DFT results

B2GP-PLYP-D3(BJ)//ωB97X-D3(BJ) gives gas-phase SnH₂(OH)₂ fragmentation yielding SnH₂(OH) and OH (remark: not checked against measurements) a BDE(0 K) of 3.94 eV. rev-vdW-DF2 predicts that CH₃N(C)CH₂CNCH₂* → CH₃N(C)CH₂CNCH* + H* on Co(0001) has a TS C···H distance (bond cleavage) of 1.62 Å, an imaginary frequency of the transition state (magnitude, rigid slab) of 787 cm-1, a q_ads(TS), net Bader charge of -1.11 e and a ZPVE correction to the forward barrier height of -0.18 eV. r²SCAN+rVV10//rev-vdW-DF2 predicts that the reaction Ru(PhEt)* + O* → Ru* + cyclo[C(CH2CH3)CH(O)CHCHCHCH]* on Ru(10-15) (PhEt: ethylbenzene) (remark: this method puts whole depositions too far uphill) has an energy of reaction with all species adsorbed separately of 1.79 eV. binary-encounter-Bethe (BEB) theory on Hartree-Fock orbitals with an ωB97M-V threshold predicts that gaseous In(AsH3) (name: (arsine)indium) (remark: not checked against measurements) has a total cross section for ionization by electron impact at 50 eV of 10.9 Å², a total cross section for ionization by electron impact at 70 eV of 10.6 Å², a total cross section for ionization by electron impact at 100 eV of 9.73 Å², a total cross section for ionization by electron impact at 200 eV of 7.29 Å², a total cross section for ionization by electron impact at 500 eV of 4.20 Å² and a total cross section for ionization by electron impact at 1000 eV of 2.55 Å². r²SCAN on r²SCAN+rVV10 geometries gives a Cl atom (bonded to Al, and to Ru of the surface) of intact adsorbed AlMe2Cl on clean RuAl(110) surface (coverage 1.00 × 10¹⁴ cm⁻²) (remark: at best metastable, as a reacted form is lower) an initial-state Bader charge of Cl (no core hole) of -0.74 e, a Cl Bader charge (core-hole state, incl. hole charge) of -0.10 e and a gain in QTAIM electron population of the adsorbate due to the core hole (exaggerates the charge transfer) of 0.53. r²SCAN (VASP) gives B on C's site at the single Shockley stacking fault (3,1) on (0001) in SiC in P63mc (4H polytype, Zhdanov numbers counted towards the Si face, charge -1) (remark: not checked against measurements; uncertain by about 0.005 eV from the potential step across the fault) an energy change on moving the guest from a bulk cubic site on its lower-energy side of the polar fault to the site nearest the fault plane (negative if bound) of -0.053 eV. DD-PBE0 on HSE06 geometries gives Au on Hf's site in monoclinic HfO2 in P21/c (charge +2, spin 1/2, about C1 symmetry, nucleus: Au with 6 O at 1.96 to 2.07 Å, part of the defect, 2.86 Å from the atom with the most spin) (remark: transition-metal guests' couplings missed their lab check) an isotropic HFCC of gold-197 of -3.05 MHz and a dipolar part T of the ¹⁹⁷Au hyperfine coupling (A∥ = a_iso + 2T) of 0.11 MHz. HSE06-D3(BJ)//r²SCAN+rVV10 with a CCSD(T) cluster correction gives the etch step (*O)SiF3 + CF2(g) → SiF3-CF2-*O (CF2 inserting into the Si-O back bond; once the site has reacted with 1 HF) on F-terminated α-quartz SiO₂(0001) (9.7 F/nm²) (periodic slab with a lateral area of 1.44 nm²) (remark: not checked against measurements) an adsorption energy E_ads before reaction (negative = exothermic) of -0.18 eV and an E_rxn (product minus isolated reactants) of -0.19 eV. HSE06 predicts that As on Al's site in wurtzite AlN in P63mc (charge -3, spin 1/2, about C1 symmetry, nucleus: Al with 4 N at 1.86 to 1.90 Å, 4.8 Å from the atom with the most spin) (remark: this charge is never the stable one; the isotropic part lacks core polarization) has a ²⁷Al principal hyperfine constant A_ii (smallest in magnitude) of 15.1 MHz, a principal ²⁷Al hyperfine coupling of second-largest magnitude of 15.4 MHz and a ²⁷Al principal hyperfine constant A_ii (largest in magnitude) of 19.5 MHz. a collision-limit estimate on ωB97M(2)//PBE0-D3(BJ) gives the gas-phase reaction InH2I → InH2 + I (remark: not checked against measurements) a log10 of the upper limit to the high-pressure-limit rate constant (s⁻¹) at 200 °C of -17.3, a log10 of the upper limit to the high-pressure-limit rate constant (s⁻¹) at 300 °C of -11.6 and a log10 of the upper limit to the high-pressure-limit rate constant (s⁻¹) at 400 °C of -7.5. ωB97X-D3(BJ) predicts that gaseous GaH(C2H5)2 has a total dipole moment of 0.68 D. ωB97M-V//r²SCAN+rVV10 gives BuPO3H2 adsorbed on amorphous Al2O3 with 7.2 OH per nm² (intact molecule, surface coverage 0.45 nm^-2) (remark: not checked against measurements; one small patch, and a learned potential made the glass; the surface is metastable, as it has a lower form) an energy of adsorption, negative when adsorption is favorable of -2.55 eV. HSE06 on r²SCAN+rVV10 geometries predicts that layered hexagonal (held flat) AlN with Zn on 8.33% of the cation sites and Zr on 8.33% of the cation sites (stress-free, one quasi-random Al40Zn4Zr4N48 cell) (remark: not checked against measurements) has a ΔE_v relative to wurtzite (anion alignment) of 0.69 eV and a CBM offset from the wurtzite phase with alignment at the anions of 0.33 eV. ωB97M(2)//PBE0-D3(BJ) gives the gas-phase reaction TiCl2(OH)2 → TiCl2(OH) + OH (remark: not checked against measurements) an enthalpy of bond dissociation at 298 K of 429.7 kJ mol⁻¹. PBE0-D3(BJ) gives gaseous NbF4 a permanent dipole moment of 0.00 D, an ε_HOMO of -6.53 eV, a theoretical energy difference between the LUMO and the HOMO of 3.97 eV, a zero-point vibrational energy (ZPVE) of 21.6 kJ mol⁻¹, a S°(298 K) of 336 J/(mol K) and a harmonic IR peak position of the most intense band of 711 cm-1. HSE06 on r²SCAN geometries predicts that an In atom (bonded to 5 O at 2.00 to 2.33 Å) in a-InGaZnO₄ at a low density of 5.24 g/cm³ (defect-free, melt-quenched sample 1) (remark: such values missed their lab check, which had only other elements; a learned potential made the glass) has a ¹¹⁵In quadrupolar coupling constant C_Q of 369 MHz. r²SCAN predicts that an extra In atom in amorphous Ta50Si20N30 (relaxed from the largest voids, mean over sites) (remark: not checked against measurements; a learned potential made the glass; the glass settled further at some sites) has a solution energy with respect to elemental bulk In of 1.64 eV. HSE06 (relaxed in HSE06) predicts that oxygen vacancy in amorphous In–Ga–O (In:Ga = 2:1) (site mean, E_F set to the CBM, μ = ½E(O₂)) (remark: a learned potential made the glass; not checked against measurements; some of its traps are shallow in r2SCAN, and may ionise in a larger cell) has an E_f (q = 0) of 3.51 eV. RPBE gives C segregant at the Ti-terminated Ru(0001)/TiN(111) coincidence interface (1 solute per 1.01 nm², 16:13 surface unit cell match, twist angle 13.9°, TiN strain 0.3% and 0.3%) (remark: not checked against measurements; an idealized interface, with no sites tried inside the TiN) a solute trapping energy at the most stable trap site relative to an interstitial site in bulk Ru, negative if trapped of -1.82 eV. r²SCAN+rVV10 predicts that the reaction SiH3CH3(g) → SiH2CH3* + H* (dissociative adsorption) at the two atoms of one dimer (bare Ge and bare Ge) on clean strained-Ge (001) surface (2×1, +1.5% in-plane strain) (2.64 nm² slab cell) has a zero-point vibrational energy (ZPVE) correction to the barrier height, measured from the adsorbed state of -0.05 eV, a ZPE correction to the transition state energy, referenced to the separated reactants of -0.03 eV, a zero-point energy correction to the adsorption energy before reaction of 0.02 eV and a change in zero-point energy from the separated reactants to the product of 0.03 eV. transition-state theory on r²SCAN+rVV10 gives a single Mo adatom on the Cu_0.75Zr_0.25 top layer of Cu(100) (remark: not checked against measurements; the adatom is metastable, as it's lower once it enters or rearranges the surface; functionals disagree on its spin; the added element's arrangement is assumed; the prefactor is assumed, and may be tenfold off; only a scale, as the barrier is under 3 kT) a surface exchange rate per path for the adatom at 25 °C of 6.2e+12 s⁻¹, a surface exchange rate per path for the adatom at 100 °C of 7.8e+12 s⁻¹, a surface exchange rate per path for the adatom at 250 °C of 1.1e+13 s⁻¹ and a surface exchange rate per path for the adatom at 400 °C of 1.4e+13 s⁻¹. optB88-vdW//r²SCAN+rVV10 gives the reaction AsH3 → AsH2* + H* on buckled-dimer p(2×2) phase of the clean (100) face of silicon (lateral cell area: 1.18 nm²) (remark: not checked against measurements) a reaction energy with the products still adsorbed, referenced to the separated reactants of -2.09 eV. HSE06 on r²SCAN+rVV10 geometries gives monoclinic (P21/c) ZrO2 with In on 6.25% of the cation sites and compensating vacancies on 1.56% of the O sites (clamped to the polar phase's (001) plane at 0% biaxial strain, in its own lowest orientation, one quasi-random Zr30In2O63 cell) (remark: not checked against measurements) a theoretical band gap E_g (counting any defect levels) of 4.91 eV. rev-vdW-DF2 predicts that the band of the twist of NH2 bonded to two Si (mixed with the Mo-N stretch of N bonded to Mo and Si; one mode per cell) at the reacting site after the step N-H* + MoCl5 → N-MoCl4* + HCl on (0001) surface of β-Si₃N₄ bearing 6.0 NH₂ and 6.0 NH per square nanometer (lateral cell size 1.5 nm²) (remark: such values missed their lab check in r2SCAN+rVV10; the product may have lower forms) has a harmonic vibrational wavenumber ν̃ of 1109 cm-1. DD-RSH-CAM predicts that calcium incorporated on the tungsten sublattice in 2H-WSe₂ in P6₃/mmc, #194 (remark: a further charge may be stable) has a max. stable charge state q of 0.00 e. PBEsol on r²SCAN+rVV10 geometries gives Y-doped rutile TiO₂ with 2 Y replacing Ti and 1 O vacancy per 8 formula units (lowest-energy ordering identified, epitaxial (110) film strained biaxially by -2%, P1, parent rutile axes with a ≤ b) (remark: this method missed its lab check; for one orientation of the dopants) an optical dielectric constant along the a axis of 5.21, a bb component of the electronic dielectric tensor of 5.22 and an ε^∞_cc of 5.79. ωB97M-V//ωB97X-D3(BJ) predicts that the gas-phase dissociative electron attachment e⁻ + MoOCl(NH2) → MoCl(NH2) + O⁻ (remark: not checked against measurements; a ground state's spin is unsure) has a 0 K thermochemical limit for the reaction of 4.95 eV. r²SCAN+rVV10 predicts that wurtzite-structure Al₀.₆₇Sc₀.₃₃N with 8.33% of its cation sites occupied by B ((0001)-oriented film at -1% biaxial strain, single Al₂₈Sc₁₆B₄N₄₈ special quasirandom structure, lowest unconstrained polarization-switching path found for 48 formula units) has a transition-state volume per cation of 22.61 Å3, a c/a at the transition state of 1.574 and a theoretical band gap E_g (at the transition state) of 2.95 eV. r²SCAN predicts that D513 Ni2Al3(11-20) with a flat, clean surface (periodic surface cell of 135 Å²) (remark: not checked against measurements) has a fraction of reflected electrons with conserved in-plane wavevector of 1 and an interband reflection probability of electrons of 0.14. r²SCAN-D4//ωB97X-D3(BJ) predicts that the gas-phase dissociation Mo(CO)3(PMe3) → Mo(CO)2(PMe3) + CO (remark: not checked against measurements) has a BDE(0 K) of 2.10 eV. CCSD(T)//ωB97X-D3(BJ) predicts that electron-impact polar dissociation of Mo(OH) gas to OH⁻ + Mo⁺ (remark: not checked against measurements) has a 0 K thermochemical limit for the reaction of 8.89 eV. CCSD(T)//ωB97X-D3(BJ) predicts that electron-impact dissociative attachment of SOF₄ gas forming SF₄ and O⁻ (remark: not checked against measurements) has a 0 K thermochemical limit for the reaction of 2.30 eV.